Computed values

formula & space group & case & theory & cell volume per atom [Å³/atom] \\
\hline
VPt2Se4Te2 & P-3m1 & at 4 GPa & PBE+D3(BJ) & 20.5 \\
Y2Sc5InN8 & Cmmm & - & LDA & 11.9 \\